SrZnAs (space group C2/m) / DFT-HSE06 / average of the 3 shortest interatomic distances from the As site: 2.664 angstrom